DFT results

When CdTe (F-43m) (in uniaxial strain normal to (110), lateral lattice held) is calculated with r²SCAN, the true tensile stress σ at ε = 1.2% is 0.74 GPa, the true tensile stress σ at ε = 3% is 1.77 GPa, the true tensile stress σ at ε = 6% is 3.34 GPa, the true tensile stress σ at ε = 9% is 4.64 GPa, the true tensile stress σ at ε = 12% is 5.64 GPa and the true tensile stress σ at ε = 15% is 6.33 GPa.
We ran RPBE on an ordered alloy with Ag on 1 of 16 Mo sites in Mo (Im-3m) (neutral Mo15Ag cell of symmetry Pm-3m, in tension along [100], other stresses relaxed) and found that its true tensile stress σ at ε = 12.5% is 19.6 GPa and its true tensile stress σ at ε = 15% is 18.4 GPa.
We ran RPBE on an ordered alloy with S on 1 of 16 Cu sites in Cu (Fm-3m) (neutral Cu15S cell of symmetry Im-3m, in tension along [110], other stresses relaxed) and found that its true tensile stress σ at ε = 10% is 3.37 GPa.
We ran PBEsol on IrSi (Pnma) (MnP-type structure, axes b < a < c, in tension along [010], other stresses relaxed) (remark: past the first instability in r2SCAN) and found that its true tensile stress σ at ε = 17.5% is 12.4 GPa, its true tensile stress σ at ε = 20% is 15.5 GPa, its true tensile stress σ at ε = 22.5% is 18.1 GPa, its true tensile stress σ at ε = 25% is 19.5 GPa, its true tensile stress σ at ε = 27.5% is 19.8 GPa and its true tensile stress σ at ε = 30% is 19.3 GPa.